AgLiCdSiS$_4$ (I-4, tetragonal) was studied in MGGAC, where its photon energy at which the absorption coefficient reaches 10 μm⁻¹ equals 4.059 eV, its reflectance (589 nm) equals 15.18 %, its refractive index at a wavelength of 589 nm equals 2.277, its absorption index k at 589 nm equals 0.000, its refractive index at a wavelength of 193 nm equals 2.439 and its absorption index k at 193 nm equals 1.257.